Simulation summary

Calculations on orthorhombic ScInSn (space group Cmcm) with r2SCAN yield a theoretical band gap of 0.00 eV. Calculations on triclinic La3AuS6 (space group P-1) with r²SCAN+rVV10 yield a DOS effective mass m_d* of the conduction band of 2.2 mₑ, an electron effective density of states (Nc) at 300 K of 8.3e+19 cm⁻³, a CB1–CB2 separation of 1.80 eV, a hole effective mass of 1.1 mₑ, a density of states effective mass of holes of 4.6 mₑ and an effective density of states in the valence band at 300 K of 2.4e+20 cm⁻³.